Simulation summary

Crystal, Space group, Theory, Remark, Result
BaSr(CN2)I2, "Cm, monoclinic", HSE06, -, calculated energy gap 4.70 eV
La2CuGa3, "P-6m2, hexagonal", r²SCAN, -, ρ × λ (worst axis) 26.9 ×10⁻¹⁶ Ω m²
AuIn2, C2/m, r²SCAN, -, absorption cross section per unit volume of a small sphere in water from 400 to 700 nm 8.6 μm²/μm³; absorption cross section per unit volume of a small sphere in water from 700 to 1350 nm 3.2 μm²/μm³
Sr5Bi3N, "I4/mcm, tetragonal", r²SCAN+rVV10, -, conduction-band density-of-states effective mass 3.4 mₑ; 300 K effective density of conduction-band states N_C 1.5e+20 cm⁻³; splitting between the lowest and second-lowest conduction bands 0.00 eV; hole effective mass m_p* 2.9 mₑ; hole DOS effective mass 4.3 mₑ; effective density of states for holes at T = 300 K 2.3e+20 cm⁻³
Ca2Pt3GaSi4, "P-4m2, tetragonal", r²SCAN, -, EFG V_zz (Ca) 1.50 ×10²¹ V/m²; electric field gradient asymmetry η at the calcium nucleus 0.40; Ca quadrupolar coupling magnitude 1.48 MHz; maximum calcium nuclear quadrupole resonance (NQR) frequency 0.311 MHz; EFG V_zz (Ga) -6.17 ×10²¹ V/m²; electric field gradient asymmetry η at the gallium nucleus 0.00
Rb2BaBi2O7, I4/mmm, r²SCAN, -, heat of formation -1.59 eV atom⁻¹
La5Si2BO13, "Pm, monoclinic", r²SCAN, -, hole mass along the b-axis 2.2 mₑ; m_h at 3° to [001] 16 mₑ
Sr2Ir2Cu, "Immm, orthorhombic", r²SCAN, -, R at λ = 450 nm 45 %; R at λ = 550 nm 45 %; R at λ = 633 nm 44 %; R at λ = 650 nm 46 %
LaScPt2Zn, "I-4m2, tetragonal", r²SCAN, "metallic, and in good metals electrons carry most of the heat", electronic heat conductivity λ_e at 300 K by the Wiedemann–Franz–Lorenz law 15 W m-1 K-1; B/G 6.16; longitudinal wave speed c_L 3.60 km/s; transverse speed of sound 1.31 km/s; Debye-averaged speed of sound 1.49 km/s; Debye temperature T_D 162 K; minimum lattice thermal conductivity 0.46 W m-1 K-1
V12Fe3Co, "Pmmm, orthorhombic", r²SCAN, -, EFG V_zz (Co) 0.22 ×10²¹ V/m²; electric field gradient asymmetry η at the cobalt nucleus 0.85; Co quadrupolar coupling magnitude 2.24 MHz; maximum cobalt nuclear quadrupole resonance (NQR) frequency 0.444 MHz
TlH6As3O11, "C2/m, monoclinic", r²SCAN, -, mean atoms-in-molecules (AIM) basin volume for Tl 33.0 Å³; mean atoms-in-molecules (AIM) basin volume for H 1.4 Å³; mean atoms-in-molecules (AIM) basin volume for As 7.3 Å³; mean atoms-in-molecules (AIM) basin volume for O 16.8 Å³
RbBaInBr6, "P-31c, trigonal", r²SCAN+rVV10, -, NN In–Br separation 2.69 angstrom; NN Ba–Br separation 3.22 angstrom; NN Rb–Br separation 3.37 angstrom
Pt2CuZn8, "Immm, orthorhombic", r²SCAN, -, shear modulus 27.1 GPa; E-modulus 75.6 GPa; lateral contraction ratio ν 0.39; ρ_calc 10.3 g/cm³; bulk modulus 112 GPa; A_U 3.7
Li4PtSiO6, "C2, monoclinic", r²SCAN, -, EFG V_zz (Si) -0.63 ×10²¹ V/m²; electric field gradient asymmetry η at the silicon nucleus 0.90
Na3LuI6, C2, r²SCAN+rVV10, -, heat of formation -1.49 eV atom⁻¹
Pd2PtZn4, "Cmmm, orthorhombic", r²SCAN, -, shear modulus 43.3 GPa; E-modulus 118 GPa; lateral contraction ratio ν 0.36; ρ_calc 10.4 g/cm³; bulk modulus 140 GPa; A_U 1.8